rev-vdW-DF2 predicts that Zr2Sn3S2Se8 (P3m1) has an E_form of -0.79 eV per atom.
RPA@r2SCAN predicts that VS2 (R3m) (remark: doubtful: it includes the strain energy of another functional's geometry) has an E_form of -1.03 eV per atom.
GGA-PBEsol gives SnMoS4 (tin molybdenum sulfide) (Pmma) (remark: doubtful: the cell's symmetry or starting geometry may have kept it from a lower structure) an E_form of -0.39 eV per atom.
MACE-MPA-0 (machine-learned potential) predicts that the Pd-Au-Cu compound PdAuCu3 (C2/c) has an E_form of -0.10 eV per atom.